DFT results

* Pt1 Se6 Sn1 Zr1 [P312, trigonal], fixed HfZrSnSe6 cell: r2SCAN+rVV10 average nearest-neighbor distance ⟨dNN⟩ 2.582 Å, average distance from the Pt site to its 6 nearest neighbors 2.542 Å